Simulation summary

MoGd2O2 in I4/mmm, under uniaxial strain of +1% in the [001] direction | hybrid DFT (HSE06) | theoretical band gap Eg 0.00 eV
BiBa2Br in R-3m, ε_biax = -3% in the (0001) plane | hybrid DFT (HSE06) | strain perpendicular to the (0001) plane 3.294 %
C10H22Cl4Se2Sn in C2/c, pressure: 1 GPa | r²SCANh | theoretical minimum direct band gap 3.967 eV
Ac2SeTeF2 in P-3m1 | DFT (PBEsol) | hole conductivity effective mass (directional harmonic mean) 0.460 mₑ | VRH shear modulus G 41.44 GPa | Young's modulus (Voigt–Reuss–Hill average) 105.1 GPa | stiffness matrix element C11 145.4 GPa | stiffness matrix element C12 65.50 GPa
CuFe2Zr3 in P4/mmm | MACE-MPA-0 (machine-learned potential) | bulk elastic modulus 119 GPa
C6H11NS5 in P1 | r²SCAN+D3(BJ) (remark: doubtful) | effective mass of electrons 3.05 mₑ
Pd8W in I4/mmm, in the WRu8 lattice | mTASK | density of states within about 0.2 eV of the Fermi energy 0.605 states/eV per atom
CoTaTe2 in P21/c, pressure: 4.5 GPa | r²SCAN+D3(BJ) | theoretical band gap Eg 0.00 eV
TaLaMg2O6 in R-3 | DD-RSH-CAM | theoretical minimum direct band gap 7.162 eV
KrF2 in I4/mmm, pressure: 4 GPa | r²SCAN+D3(BJ) | atomic volume 15.4 Å³ per atom
fluorite AmO2, +2.25% biaxial strain in (001), no Poisson relaxation | DFT (r2SCAN) | maximum local spin moment 5.391 Bohr magnetons | elastic strain energy 17.32 meV atom⁻¹ | mean in-plane stress σ∥ (positive = tensile) 9.521 GPa
GaB5P6 in P3m1, ε_biax = +3% in the (10-10) plane | HSEsol | theoretical band gap Eg 0.00 eV